Computed values

LaThNiCuSi2 [P3m1, No. 156] by r2SCAN meta-GGA -> average formation energy E_f for a vacancy set 2.16 eV
Pd5GeTe2 [I4/mmm, No. 139] by r2SCAN meta-GGA -> magnetic moment per atom 0.0 Bohr magnetons per atom
NaLiHfZr3N6 [P3_112, No. 151] by r2SCAN meta-GGA -> formation energy from the elements -1.6 eV per atom
LaUO4 [I4_1/amd, No. 141] by HSE06 hybrid DFT -> computed band gap 2.6 eV